DFT results

crystal	space group	case	functional	remark	net magnetization [μ_B/atom]
orthorhombic chromium niobium oxide (CrNbO₄)	Cmcm, no. 63	-	GGA-PBE	not the ground state	0.50
NaLa4MnO8	Cmmm	-	PBE+U	-	0.00
tetragonal ordered EuS₀.₅Te₀.₅	P4/mmm, no. 123	-1% uniaxial strain along [001]	GGA-PBE	-	3.49
tetragonal HgBa₂Ca₂Mn₃O₈	P4/mmm, no. 123	on the lattice of HgBa2Ca2Cu3O8	LDA	-	0.62
trigonal TiPbCSn	P3m1, no. 156	at 2 GPa	GGA-PBEsol	-	0.12
SrCaVO4	I4mm	+1.5% shear strain between [110] and [001]	LDA	-	0.11
cubic Be-Co compound BeCo	Pm-3m, no. 221	-	r²SCAN	-	0.32
tetragonal lanthanum manganese bismuth oxide (LaMnBiO)	P4/nmm, no. 129	at 4 GPa	optB88-vdW+U	-	0.00
orthorhombic ordered Na₀.₅Li₀.₅MnS₂	Pmm2, no. 25	+1% biaxial strain in the (001) plane, other dimensions held	vdW-DF2	not the ground state	1.00
trigonal potassium lutetium vanadium oxide (K₃LuV₂O₈)	P-3m1, no. 164	-	r²SCAN	-	0.00
orthorhombic niobium zirconium vanadium nitride (NbZrVN₃)	Fmm2, no. 42	-	GGA-PBE	-	0.00
monoclinic manganese nickel arsenide (Mn₃NiAs₈)	P2/m, no. 10	-	GGA-PBE	-	0.17
rhombohedral Li-Co-Au-In compound Li₄CoAuIn₂	R3m, no. 160	-	GGA-PBE	-	0.08
orthorhombic CaCrB₃O₇	Cmme, no. 67	-	r²SCAN	-	0.25
orthorhombic copper nickel fluoride (CuNiF₄)	Cmmm, no. 65	-	PBE+U	-	0.50
tetragonal La₂CoO₄	I4/mmm, no. 139	-	GGA-PBE	doubtful	0.30